amorphous In-Ga-Zn oxide (In:Ga:Zn = 4:2:3), In atom (neighbours O at 2.15, 2.16, 2.16, 2.28 and 2.35 Å; H at 1.93 Å; nearest metal Ga at 3.14 Å; 1.93 Å from the defect) at an O vacancy holding two H (charge +2; as one H on metal and a hydroxyl; the missing O was bonded to 4 In; nearest metals In at 2.1 Å, In at 2.3 Å, In at 2.6 Å, In at 2.6 Å and In at 3.3 Å) / HSE06 on r2SCAN geometries (remark: such values missed their lab check, which had only other elements; a learned potential made the glass) / ¹¹⁵In NMR quadrupolar coupling parameter C_Q: 204 MHz / quadrupolar asymmetry: 0.85
Ga-Zn-O in the amorphous phase (Ga:Zn at. ratio 1:1), O atom (bonded to 2 Ga and 2 Zn; 2.89 Å from the defect) at an O vacancy holding one H (charge -1; as H on metal; the missing O was bonded to 2 Ga and 2 Zn; nearest metals Zn at 1.9 Å, Ga at 2.1 Å, Ga at 2.1 Å, Zn at 2.2 Å and Zn at 3.2 Å) / r2SCAN (remark: not checked against measurements; a learned potential made the glass; metals trap two of the electrons, and in HSE06 such forms are almost never as stable as charge +1; without the cell's charged background, about 0.2 eV higher per unit of positive charge; with the core hole its sign may differ) / initial-state ΔBE(O 1s) vs. the O mean in the defect-free film: 0.07 eV / defect-induced initial-state shift in the O 1s binding energy of the same atom: -0.04 eV